Q: What does PBEsol0 give for tetragonal PbTiO3 (P4mm)?
A: The computed band gap is 3.63 eV.

Q: What does DFT-LDA give for ordered Hf0.75Zr0.25O2 (Pmm2)?
A: The computed band gap is 4.36 eV.

Q: What does GLLB-SC give for Zn5HgTe6 (P3m1)?
A: The computed band gap is 1.29 eV.

Q: What does HSE06@PBE give for ordered ZnS0.5Se0.5 (P-4m2) (under uniaxial strain of -0.5% in the [100] direction)?
A: The computed band gap is 2.72 eV.